First-principles data

crystal, symmetry, system, theory, remark, result
bare α-Al2O3(0001), -, "reaction SiH2(NHtBu)2 → SiH2(NHtBu)* + NHtBu* (dissociative adsorption), 1.37 nm² supercell", RPBE//r²SCAN+rVV10, not checked against measurements, "reaction energy referenced to the separated reactants, for the most favourable site found -1.03 eV"
monoclinic (P21/c) HfO2 with uncompensated vacancies on 1.56% of the O sites, -, "clamped to the polar phase's (001) plane at 0% biaxial strain, in its own lowest orientation, Hf32O63 cell", HSE06 on r²SCAN+rVV10 geometries, not checked against measurements, "energy of the highest filled state with respect to the polar Pca2_1 film's, with the anions as the alignment reference -0.08 eV; conduction-band-minimum shift from the polar Pca21 film's value, anion-aligned -0.16 eV"
adsorbed CH2NH splitting into adsorbed CH2 and NH on θ-CuAl2(101) (Al/Cu-terminated), -, -, harmonic transition-state theory on rev-vdW-DF2, this method missed its lab check on barriers, "log10 of the forward rate constant in s⁻¹ at 200 °C 0.1; log10 of the forward rate constant in s⁻¹ at 300 °C 2.4; log10 of the forward rate constant in s⁻¹ at 400 °C 4.1; log10(k_rev/s⁻¹) at 300 °C, per site at unit coverages -1.6; log10 of the reactive sticking coefficient at 300 °C -1.3"
non-crystalline InGaZnO4 formed by cooling at 3 kelvin per picosecond, -, "Zn atom (bonded to 5 O; 3.22 Å from the defect) at an O vacancy (charge 0; the missing O was bonded to 2 In and 1 Ga; nearest metals In at 1.4 Å, In at 2.3 Å, Ga at 2.4 Å, In at 3.1 Å and Zn at 3.2 Å)", DFT (r2SCAN), not checked against measurements; a learned potential made the glass; with the core hole its sign may differ, "ΔE_B(Zn 1s, initial state) with respect to the pristine-film Zn average 0.43 eV; defect-induced initial-state shift in the Zn 1s binding energy of the same atom 0.06 eV"
Si(100)-(2×1) with the dangling bond of every dimer atom saturated by one Cl, -, "Ti atom (in C4H12O4Ti; bonded to 4 O, and to Cl of the surface) of reacted Ti(OMe)4 (turned into C4H12ClO4Ti (with Cl from the slab, on Si)), adsorbed at a surface density of 0.85 × 10¹⁴ per cm²", r²SCAN ΔSCF on r²SCAN+rVV10 geometries, not checked against measurements; other products may be lower; less sure for a transition metal in a compound, initial-state part of the Ti 2p3/2 shift (relative to Ti bonded to 4 O in gaseous Ti(OMe)4) 1.72 eV
4H-SiC(0001) passivated by one H per top Si atom, -, "reaction Si-H* + SiH3(NiPr2) → Si-SiH3* + HNiPr2 (ligand exchange on a hydrogen-ended surface), 0.98 nm² supercell", HSE06-D3(BJ)//r²SCAN+rVV10, not checked against measurements; a lower path may exist; on the hexagonally stacked one of this polytype's two terraces, "energy barrier, largest rise from a minimum to a saddle point 1.89 eV; ΔE_TS (vs. separated reactants) 1.33 eV; reverse activation energy (largest rise from a minimum to a saddle point) 1.65 eV; overall E_a (max. rise from any state to a later state, incl. desorption) 1.89 eV"
ordered Mg0.25Zn0.75Se, P-43m, "Au(Zn) defect, ordered alloy", r²SCAN with HSE06 band edges + a polaron self-interaction correction, "spin-orbit coupling matters here, and is left out; less sure for a partly filled d or f shell; may be too deep; the host's gap may be too narrow; this method missed its lab check", (0/-) level relative to the valence band maximum 1.17 eV; (0/-) level's depth below the conduction band minimum 1.46 eV
bare Ni(111), -, "ordered monolayer of the carboxylic acid C12H24O2 (R-COOH → RCOO* + ½ H2, R = undecyl), 3.85 molecules per nm², 1 per cell", BEEF-vdW on rev-vdW-DF2 geometries, not checked against measurements; uncertain by about 0.2 μB, m_spin(coated FM slab) − m_spin(uncoated FM slab) 0.2 μB per molecule
a-InGaZnO (In:Ga:Zn = 3:1:1), -, "O atom (bonded to 3 In at 2.03 to 2.13 Å), defect-free quenched configuration #7", HSE06 on r²SCAN geometries, such values missed their lab check; a learned potential made the glass, ¹⁷O quadrupole coupling C_Q (eQV_zz/h) 4.96 MHz
otherwise H-passivated Ge(001)-2×1 surface, -, "reaction AsH3(g) → AsH2* + H* (dissociative adsorption; AsH2 goes to the Ge atom and H to the Sn atom) at the two atoms of one dimer (bare Ge and bare Sn), 2.56 nm² surface cell", transition-state theory on HSE06-D3(BJ)//r²SCAN+rVV10 with a ωB97M-V cluster correction, r2SCAN+rVV10 missed its lab check on barriers; a lower path may exist, "log10 of the gas-surface reaction rate in s⁻¹ per free site at a reactant gas pressure of 1 Torr and 300 °C -0.7; log10 of the gas-surface reaction rate in s⁻¹ per free site at a reactant gas pressure of 1 Torr and 400 °C -0.2; log10 of the gas-surface reaction rate in s⁻¹ per free site at a reactant gas pressure of 1 Torr and 500 °C 0.1; lg(k/s⁻¹), adsorbed state → TS, at 300 °C 2.7; lg(k/s⁻¹), adsorbed state → TS, at 400 °C 4.1; lg(k/s⁻¹), adsorbed state → TS, at 500 °C 5.2"
the aqueous cleavage of the Si-O bond of Si(OH)2F-OSi(OH)3 (a cluster model of SiO2) by water, -, "1 further explicit water, in pure water, associative path", ωB97M-V/SMD//B3LYP-D4, this method missed its lab check, "ΔE_el(separated reactants → reactant complex) -53.8 kJ/mol; E_el(TS1, Si-O formation) − E_el(separated reactants) -19.9 kJ/mol; electronic energy of adduct IM1 with respect to the separated reactants -23.9 kJ/mol; electronic energy change from the isolated reactants to transition state 2 (2 transfers of hydrogen) 12.6 kJ/mol; relative electronic energy of the second intermediate (adduct, separated reactants set to zero) -3.6 kJ/mol; electronic energy of TS3 (Si-O bond cleavage) relative to the separated reactants -0.7 kJ/mol"
amorphous ternary oxide containing indium and zinc in a mole ratio of 1 to 2, -, "Zn atom (bonded to 4 O; to 5 O without the defect; 3.26 Å from the defect) at an O vacancy (charge +2; the missing O was bonded to 2 In and 2 Zn; nearest metals In at 2.4 Å, In at 2.4 Å, Zn at 2.5 Å, Zn at 2.5 Å and Zn at 2.8 Å)", DFT (r2SCAN), "not checked against measurements; a learned potential made the glass; includes a lasting rearrangement of the glass; without the cell's charged background, about 0.2 eV higher per unit of positive charge; with the core hole its sign may differ", "ΔE_B(Zn 1s, initial state) with respect to the pristine-film Zn average -0.29 eV; defect-induced initial-state shift in the Zn 1s binding energy of the same atom -0.14 eV"
RhSi, Pnma, "Br(i) defect, most stable configuration, Br chemical potential from HBr (reactant) and H2 (product)", r²SCAN+rVV10 on rescaled r²SCAN geometries, "not checked against measurements; the lowest interstitial has a host atom off its site, which may take a high barrier to reach; the small cell strains the interstitial, raising its energy", solution energy without ZPE correction 6.01 eV; dissolution energy with r2SCAN zero-point correction 6.02 eV
(101)-oriented alpha-cristobalite SiO2 with 4.9 Q3 Si-OH surface sites per nm², -, "band of the antisymmetric Ru-C stretch of CH bonded to two C and Ru (mixed with the skeletal bend at CH bonded to two C and Ru; one mode per cell) at the reacting site before the step O-Ru(C5H5)* + H2O + H2O → O-Ru(OH)* + CpH + H2O (earlier: RuCp2 binds at O-H and loses Cp as CpH), cell area 1.6 nm²", r²SCAN+rVV10, such values missed their lab check in r2SCAN+rVV10, wave number (harmonic) 477 1/cm; vibrational wavenumber in the harmonic approximation with hydrogen exchanged for deuterium 447 1/cm
rutile SnO2, -, "Fe(Sn) defect, M_tot = 4 μ_B at q = 0, M_tot = 5 μ_B at q = -1", HISS, this method missed its lab check, (0/-) level relative to the valence band maximum 1.06 eV; (0/-) level's depth below the conduction band minimum 2.99 eV
O vacancy with added NH near the interface of Al2O3 on GaN(0001), -, "GaN(0001)/a-Al2O3, Ga face, interface 1, distance 0.8 Å into a-Al2O3", hybrid DFT (HSE06), one site in one model; shallow levels aren't counted, thermodynamically stable charge state for all Fermi levels in the GaN gap 0.00 e
diamond (C), -, "Be(C)-Sn(C) pair, charge -1, spin 1/2, about C3v symmetry, nucleus: C with 3 C at 1.52 Å, 1 Be at 1.62 Å and 1 Sn at 2.46 Å, 1.62 Å from the atom with the most spin, mean of 3 alike", PBEsol on HSE06 geometries, -, A_iso(¹³C) -0.19 MHz; anisotropic ¹³C HFC A_aniso (A∥ = A_iso + 2A_aniso) 6.37 MHz; spin-up minus spin-down electron count in the atom's Voronoi cell 0.056 electrons
Pd2Si, P-62m, "diffusion of interstitial C, highest saddle point for 1D diffusion parallel to [001], C adjacent to 1 Si and 4 Pd, host Si moved off lattice positions", DFT (r2SCAN), "rough, from a coarse k-mesh", trace of the relaxation volume tensor 13.0 Å3
amorphous ternary oxide containing gallium and zinc in a mole ratio of 5 to 1, -, "Ga atom (bonded to 4 O; 2.88 Å from the defect) at interstitial H (charge -1; as H on metal; nearest metals Ga at 1.6 Å, Ga at 1.6 Å, Ga at 2.9 Å, Ga at 3.0 Å and Ga at 3.3 Å)", DFT (r2SCAN), "such values missed their lab check; a learned potential made the glass; usually not the lowest form at this charge; the sign means little, as η is near 1", ⁷¹Ga QCC (C_Q) 14.7 MHz; asymmetry parameter η of the electric field gradient tensor 0.91
FeCo, Pm-3m, "under (110)[1-11] shear, all other stress components relaxed", DFT (PBEsol), -, "lowest phonon frequency at 14% shear strain (small-supercell wavevectors, translational modes excluded, negative if imaginary) 1.58 THz"
F on N's site near the interface of SiO2 on the polar faces of GaN, -, "3.2 Å into the GaN from interface 1, the Ga face, (0001), of GaN against SiO2", HISS, one site in one model; shallow levels aren't counted, "stable defect charge at E_F − E_V = 0, with E_V that of GaN 2 e; stable defect charge state at E_F = E_C of GaN 0.00 e"
γ-InSe (R3m) doped with N on 6.25% of the Se sites (1.1×10²¹ cm⁻³), -, "bulk layered crystal, ordered array of neutral dopants, site bonded to 3 In in the upper half of its layer (along z), undoped r2SCAN+rVV10 lattice, site symmetry 3m, no SOC", r²SCAN on r²SCAN+rVV10 geometries, "not checked against measurements; another form is close in energy, and other methods may prefer it; its carriers are neither clearly free nor bound; the valence band edge is ill-defined", energy of the lowest minority-spin VBM-derived level relative to the undoped VBM -0.684 eV; VBM spectral weight in the lowest of its split levels (minority spin) 27 %; doping-induced shift of the second-lowest level of the split valence band edge (minority spin) 0.353 eV; spectral weight of the second-lowest minority-spin level derived from the valence-band edge 64 %
amorphous ternary oxide containing indium and zinc in a mole ratio of 1 to 3, -, "In atom (with a share of the trapped electrons; neighbours O at 2.12, 2.17, 2.19 and 2.29 Å; nearest metal In at 2.88 Å; 2.2 Å from the defect) at an O vacancy holding one H (charge -1; as H on metal; the missing O was bonded to 2 In and 1 Zn; nearest metals Zn at 1.9 Å, In at 2.1 Å, In at 2.2 Å, Zn at 2.6 Å and Zn at 2.9 Å)", DFT (r2SCAN), "not checked against measurements; a learned potential made the glass; it may ionize in a larger cell; metals trap two of the electrons, and in HSE06 such forms are almost never as stable as charge +1; without the cell's charged background, about 0.2 eV higher per unit of positive charge; with the core hole its sign may differ", "ΔE_B(In 1s, initial state) with respect to the pristine-film In average -0.03 eV; defect-induced initial-state shift in the In 1s binding energy of the same atom 0.28 eV"
Si3H8* → SiH3SiHSiH3* + H* on Co/Si-terminated CoSi(100) with 3.2 Me-amd per nm², -, "1.56 nm² cell, Me-amd: N,N'-dimethylacetamidinate", rev-vdW-DF2, "this method missed its lab check on clean surfaces' barriers; the layer rearranges into a lower form than its reference; the layer has a lower arrangement that the search missed; the barrier may be far too high, as the path may not begin at the reactant's lowest pose", reverse reaction barrier with respect to separately adsorbed products 0.62 eV
a single Au adatom on Ir(111) under 1.5% of biaxial compression, -, -, transition-state theory on r²SCAN+rVV10, "not checked against measurements; only a scale, as the barrier is under 3 kT", k_hop per path along the easiest direction (T = 400 °C) 7.7e+10 s⁻¹
gas-phase protolysis Ni(CH2CHCH2)Cp + CH3SH → Ni(CH2CHCH2)(CH3S) + CpH, -, -, transition-state theory with Eckart tunneling on PW6B95-D3(BJ)//ωB97X-D3(BJ), "the same calculation in ωB97M-V missed its lab check on rates; part of the path wasn't followed, so the barrier may be higher", "log10 k at 100 °C (high-pressure limit, k in cm³ molecule⁻¹ s⁻¹) -23.5; log10 k at 200 °C (high-pressure limit, k in cm³ molecule⁻¹ s⁻¹) -21.6; log10 k at 300 °C (high-pressure limit, k in cm³ molecule⁻¹ s⁻¹) -20.4; log10 k at 400 °C (high-pressure limit, k in cm³ molecule⁻¹ s⁻¹) -19.4"
reaction SiH2Cl2* → SiH2Cl* + Cl* on Ru/Si-terminated CsCl-type RuSi(110) precovered with 14.4 Si per nm², -, surface cell area 0.97 nm², rev-vdW-DF2, this method missed its lab check on clean surfaces' barriers; it binds differently on the clean surface, "change in transition-state energy from the clean surface, with both energies relative to the gas 1.29 eV"
InGaZnO4 (R3m) with Br on 2.78% of the O sites (1.4×10²¹ cm⁻³), -, "crystal with Ga and Zn in separate layers, periodic array of neutral dopants, site beside 1 Ga and 3 Zn, at the undoped r2SCAN lattice, site symmetry m, no spin-orbit coupling", LAK on r²SCAN geometries, the same calculation in HSE06 missed its lab check, Fermi energy referenced to the VBM 3.464 eV; doping-induced increase in optical bandgap 1.497 eV; electron optical effective mass 0.465 m₀; unscreened Drude plasma energy 2.01 eV
a free-standing (100) film of 8 cation layers cut from tetragonal (P42/nmc) HfO2, -, "indexed on a 3.6 × 3.6 × 5.2 Å cell, with 1 × (O replaced by 2 F) on each face per 37 Å² cell", r²SCAN+rVV10, not checked against measurements; it may have no barrier to the lower form; only metastable, "layer-averaged bond length for cation layer 1 (layer 1 outermost, both faces averaged) 2.068 angstrom; layer-averaged bond length for cation layer 2 (layer 1 outermost, both faces averaged) 2.148 angstrom; layer-averaged bond length for cation layer 3 (layer 1 outermost, both faces averaged) 2.137 angstrom; layer-averaged bond length for cation layer 4 (layer 1 outermost, both faces averaged) 2.146 angstrom"
clean β-Si3N4(0001) slab, -, "surface N atom (bonded to 2 Si, and to Si of the adsorbate; 0.3 Å below the adsorbate-free surface's top heavy atom) beside reacted trisilylamine (split into H6NSi3 (on N and Si) and 3 × H (on Si)), adsorbed at a surface density of 0.67 × 10¹⁴ per cm²", r²SCAN+rVV10, "the surface is metastable, as it has a lower form; other products may be lower", N-Si bond length (min) 1.75 angstrom; distance from N to its farthest bonded Si neighbor 1.77 angstrom; nitrogen–silicon bond distance to the adsorbate 1.69 angstrom
a-InGaZnO (In:Ga:Zn = 1:4:1), -, "Ga atom (neighbours O at 1.83, 1.89 and 1.94 Å; H at 1.52 Å; nearest metal Ga at 3.11 Å; 1.52 Å from the defect) at an O vacancy holding one H (charge -1; as H on metal; the missing O was bonded to 1 In and 2 Ga; nearest metals In at 1.7 Å, Ga at 1.9 Å, Ga at 1.9 Å, Ga at 3.2 Å and Ga at 3.6 Å)", HSE06 ΔSCF on r²SCAN geometries, "not checked against measurements; a learned potential made the glass; metals trap two of the electrons, and in HSE06 such forms are almost never as stable as charge +1; without the cell's charged background, about 0.2 eV higher per unit of positive charge", ΔBE(Ga 2p) relative to the Ga mean in the defect-free film -0.42 eV
MoN, Pnma, "Cl(i) defect, most stable configuration, Cl chemical potential from HCl (reactant) and H2 (product)", RPBE on rescaled r²SCAN geometries, "not checked against measurements; the defect's cell may have distorted, which slightly raises its energy; the small cell strains the interstitial, raising its energy", solution energy without ZPE correction 6.90 eV; dissolution energy with r2SCAN zero-point correction 6.93 eV